formula  case  method  remark  log₁₀ reaction probability per collision (100 °C, high-pressure limit)  log₁₀ reaction probability per collision (200 °C, high-pressure limit)  log₁₀ reaction probability per collision (300 °C, high-pressure limit)  log₁₀ reaction probability per collision (400 °C, high-pressure limit)
gas-phase conversion of SiHCl2NH2 to SiCl2(NH2)2 via protonolysis by NH3 with release of H2  -  transition-state theory with Eckart tunneling on ωB97M-V//ωB97X-D3(BJ)  this method missed its lab check on rates  -22.6  -19.1  -16.7  -15.0
gas-phase protolysis Rh(C2H4)2(acac) + PH3 → Rh(C2H4)2(PH2) + Hacac  Hacac: acetylacetone (enol), acac: acetylacetonate  transition-state theory with Eckart tunneling on ωB97M-V//ωB97X-D3(BJ)  this method missed its lab check on rates  -16.0  -13.4  -11.7  -10.4
gas-phase ligand exchange MoH2(EtCp)2 + Al(CH3)3 → MoH(EtCp)2(CH3) + AlH(CH3)2  -  transition-state theory with Eckart tunneling on ωB97M-V//ωB97X-D3(BJ)  not checked against measurements  -26.9  -22.6  -19.8  -17.8
bimolecular gas-phase exchange HfF4 + BBr3 → HfBrF3 + BBr2F  -  transition-state theory with Eckart tunneling on ωB97M-V//ωB97X-D3(BJ)  not checked against measurements; part of the path wasn't followed, so the barrier may be higher; overstated, as the saddle lies below the reactants  -3.0  -3.3  -3.6  -3.7
gas-phase protolysis Ni(CH2CHCH2)Cp + (CH3)2NNH2 → Ni(CH3N(CH3)NH)Cp + CH3CHCH2  -  transition-state theory with Eckart tunneling on ωB97M-V//ωB97X-D3(BJ)  this method missed its lab check on rates  -16.6  -14.6  -13.3  -12.3
gas-phase conversion of RhCl(CO)2 to Rh(CH3CH2O)(CO)2 via protonolysis by CH3CH2OH with release of HCl  -  transition-state theory with Eckart tunneling on ωB97M-V//ωB97X-D3(BJ)  this method missed its lab check on rates  -10.7  -9.7  -9.1  -8.6
WCl6 + CH3C(O)OH → W(CH3C(O)O)Cl5 + HCl (protonolysis, gas phase)  -  transition-state theory with Eckart tunneling on ωB97M-V//ωB97X-D3(BJ)  this method missed its lab check on rates; part of the path wasn't followed, so the barrier may be higher  -15.3  -13.2  -11.8  -10.8
bimolecular gas-phase exchange SiHCl3 + BBr3 → SiHBrCl2 + BBr2Cl  -  transition-state theory with Eckart tunneling on ωB97M-V//ωB97X-D3(BJ)  not checked against measurements  -22.3  -18.8  -16.5  -14.9